Computed values

crystal, space group, system, functional, surface energy per unit area [J m-2]
Ca2 Ga1 Pd6(001) slab, C2/m, 17.6 Å thick layer, PET-MAD-S 1.6 (machine-learned potential), 1.09